Simulation summary

InAlPSb (R3m), neutral vacancy on the In sublattice (V_In), simulation box of 28 atoms | WC (remark: doubtful: the moment doesn't fit the electron count, so bands are partly filled on this k-mesh) | total magnetic moment per cell: 1.683 μ_B | largest on-site spin moment: 0.455 μ_B
ordered Sc₀.₇₅Al₀.₂₅N (C2/m), neutral vacancy on the Sc sublattice (V_Sc) (site 2 of 2), simulation box of 32 atoms | DFT (LDA) (remark: doubtful) | total magnetic moment per cell: 0.194 μ_B | largest on-site spin moment: 0.108 μ_B
ZrSn2S6 (P-3m1), Ta substituting for Zr, 1 in 4 | DFT (LDA) (remark: doubtful) | total magnetic moment per cell: 0.055 μ_B | largest on-site spin moment: 0.014 μ_B
cubic perovskite KNiF₃, substitutional O on the F site (O_F), x_O = 4.17% | DFT-PBE (remark: not the ground state; doubtful: the moment doesn't fit the electron count, so bands are partly filled on this k-mesh) | total magnetic moment per cell: 15.36 μ_B | largest on-site spin moment: 1.742 μ_B
Na₄MnN₂S (P4/mmm), neutral vacancy on the Na sublattice (V_Na) (10-fold site), simulation box of 32 atoms | DFT-PBEsol (remark: doubtful) | total magnetic moment per cell: 0.551 μ_B
KRbAgAlF₆ (F-43m), neutral vacancy on the K sublattice (V_K), simulation box of 40 atoms | DFT-r2SCAN | total magnetic moment per cell: 1 μ_B | largest on-site spin moment: 0.184 μ_B
HfZrSi2O8 (I-4m2), Al substituting for Si (site 2 of 2), 1 in 6 | PBEsol+U (remark: doubtful) | total magnetic moment per cell: 0.480 μ_B | largest on-site spin moment: 0.058 μ_B
Ca2H2ClBr (P4mm), Se substituting for Cl, 1 in 4 | DFT (LDA) (remark: doubtful: the moment doesn't fit the electron count, so bands are partly filled on this k-mesh) | total magnetic moment per cell: 0.795 μ_B | largest on-site spin moment: 0.354 μ_B
YScInN₃ (I4mm), neutral vacancy on the N sublattice (V_N) (next to 1 In, 4 Sc and 1 Y), simulation box of 30 atoms | AM05 (remark: doubtful) | total magnetic moment per cell: 0.084 μ_B | largest on-site spin moment: 0.013 μ_B
MgSnN₂ (R3m), substitutional C on the N site (C_N) (next to 3 Mg and 1 Sn), site fraction 1/14 | PBE+D3 | total magnetic moment per cell: 1.074 μ_B | largest on-site spin moment: 0.694 μ_B
Hf2ZrS6 (P-3m1), As substituting for S (site 2 of 3), 1 in 24 | PBE+D3(BJ) (remark: doubtful: the moment doesn't fit the electron count, so bands are partly filled on this k-mesh) | total magnetic moment per cell: 0.641 μ_B | largest on-site spin moment: 0.132 μ_B
ordered Ge₁.₅Si₁.₅N₄ (P31c), neutral vacancy on the Si sublattice (V_Si), simulation box of 28 atoms | DFT-r2SCAN | total magnetic moment per cell: 4 μ_B
AlOCl (Pmmn), substitutional F on the O site (F_O), site fraction 1/8 | DFT (LDA) | total magnetic moment per cell: 1 μ_B | largest on-site spin moment: 0.250 μ_B
SiGe5N8 (Pm), C substituting for N (site 1 of 8), 1 in 16 | DFT-PBEsol | total magnetic moment per cell: 1 μ_B | largest on-site spin moment: 0.237 μ_B
Ni₂Cu₃ (R-3m), substitutional Pt on the Ni site (Pt_Ni), x_Pt = 12.5% | DFT (LDA) (remark: doubtful) | total magnetic moment per cell: 0.005 μ_B | largest on-site spin moment: 0.001 μ_B
Hf₂SnSiO₈ (I-4m2), neutral vacancy on the Sn sublattice (V_Sn), simulation box of 48 atoms | WC | total magnetic moment per cell: 4 μ_B | largest on-site spin moment: 0.701 μ_B